Crystal & Space group & Functional & Remark & Result \\
\hline
CaCu2SiS2Se2 & Fmm2 & DFT (PBEsol) & doubtful: it relaxed to a cell whose proportions differ from the given one's by over 8% & hole eff. mass (directional harmonic avg.) 0.627 m_0; Voigt–Reuss–Hill shear modulus 22.19 GPa; aggregate Young's modulus Y (VRH) 59.74 GPa; Poisson's ratio (Voigt–Reuss–Hill average) 0.346; polycrystalline longitudinal sound velocity 4.735 km/s \\
BaCaSiS$_4$ & P2$_1$/m, No. 11 & DFT (PBEsol) & - & hole eff. mass (directional harmonic avg.) 0.811 m_0; largest normal-mode wavenumber at the simulation cell's Brillouin-zone center 554.2 cm⁻¹ \\
In$_3$TeS$_2$ & C2/m, No. 12 & r²SCAN+D3(BJ) & - & hole eff. mass (directional harmonic avg.) 0.294 m_0; largest normal-mode wavenumber at the simulation cell's Brillouin-zone center 297.3 cm⁻¹; ΔH$_{mix}$ relative to InTe (R$\bar{3}$m) and InS (R$\bar{3}$m) 12.56 meV/atom \\
Sn6S3Te2Se & Cm & BLYP & doubtful: it relaxed to a cell whose proportions differ from the given one's by over 8% & hole eff. mass (directional harmonic avg.) 0.484 m_0; ΔH$_{mix}$ relative to Sn$_2$STe (Cm) and Sn$_2$SSe (Cm) 2.718 meV/atom \\
Mg$_2$Cd$_3$S$_4$Se & Imm2, No. 44 & DFT (PBEsol) & - & hole eff. mass (directional harmonic avg.) 0.436 m_0; Voigt–Reuss–Hill shear modulus 17.04 GPa; aggregate Young's modulus Y (VRH) 46.52 GPa; Poisson's ratio (Voigt–Reuss–Hill average) 0.365; polycrystalline longitudinal sound velocity 4.465 km/s \\
CaBi$_2$S$_4$ & C2/m, No. 12 & r2SCAN meta-GGA & - & hole eff. mass (directional harmonic avg.) 0.818 m_0; largest normal-mode wavenumber at the simulation cell's Brillouin-zone center 272.7 cm⁻¹ \\
Na$_2$SrSnBr$_6$ & R3, No. 146 & DFT (PBEsol) & doubtful: two programs disagree under PBEsol & hole eff. mass (directional harmonic avg.) 4.512 m_0 \\
Zn$_3$Se$_2$Te & I$\bar{4}$m2, No. 119 & LDA+SOC & - & hole eff. mass (directional harmonic avg.) 0.138 m_0 \\
RbK2LaI6 & R3, no. 146 & DFT (PBEsol) & doubtful & hole eff. mass (directional harmonic avg.) 1.134 m_0 \\
GaPSiS & P3m1, No. 156 & PBEsol+D3(BJ) & doubtful: the gap is so narrow that the bands may be inverted & hole eff. mass (directional harmonic avg.) 0.285 m_0 \\
Ba2Ag2SeTeBr2 & P4mm & SCAN & - & hole eff. mass (directional harmonic avg.) 0.803 m_0 \\
YAgGe$_2$S$_4$ & P2/m, No. 10 & DFT (PBEsol) & doubtful: the gap is so narrow that the bands may be inverted & hole eff. mass (directional harmonic avg.) 0.231 m_0 \\